## amorphous InGaZnO₄ capped with amorphous Al₂O₃, Al atom (bonded to 3 O at 1.68 to 1.74 Å and 1 S at 2.21 Å; bonded to the added S; 2.2 Å into the amorphous Al2O3 from the interface) at an O vacancy with added S (charge 0; 0.3 Å into the amorphous Al2O3 from the interface) in a stack
DFT-HSE06 results
remark: one small model of the interface; includes a wider rearrangement of the stack
Al IAO charge (ground state): 1.25 e

## Si3N4 on the polar faces of Al0.25Ga0.75N, Al atom (bonded to 3 N at 1.89 to 1.95 Å; 1.8 Å from the defect's centre; 5.8 Å into the Al0.25Ga0.75N from the interface at the metal face (0001) of Al0.25Ga0.75N) at an N vacancy (charge 0; spin moment 1 μB; 5.8 Å into the Al0.25Ga0.75N from the interface at the N face (000-1) of Al0.25Ga0.75N) in a stack
DFT-HSE06 results
remark: one small model of the interface
Al IAO charge (ground state): 0.83 e

## HfO2/SiO2 on Si0.75Ge0.25(001) strained to Si, added Al atom (bonded to 1 O at 1.70 Å, 1 Si at 2.37 Å and 1 Ge at 2.39 Å; 0.7 Å into the Si0.75Ge0.25 from the Si0.75Ge0.25/SiO2 interface at the channel's upper face) at a Si dangling bond (backed by one Ge, one O and one Si) with Al in place of the Si (charge 0; 0.7 Å into the Si0.75Ge0.25 from the Si0.75Ge0.25/SiO2 interface at the channel's upper face) in a stack
DFT-HSE06 results
remark: one small model of the interface; the alloy is an ordered stand-in
Al IAO charge (ground state): 0.73 e